Computed values

* BiCuSe2 (Pnma): HSE06 theoretical least direct gap 1.21 eV, theoretical band gap with spin-orbit coupling 0.75 eV
* AgHC2O2 (P21/c): HSE06 theoretical least direct gap 2.95 eV, theoretical band gap with spin-orbit coupling 2.82 eV